Simulation summary

Co6GaNi9 (space group P-6m2, hexagonal)
functional: DFT (r2SCAN)
formation energy: -0.02 eV/atom

Ba4Bi2Pt (space group I-42d, tetragonal)
functional: r2SCAN+rVV10
formation energy: -1.03 eV/atom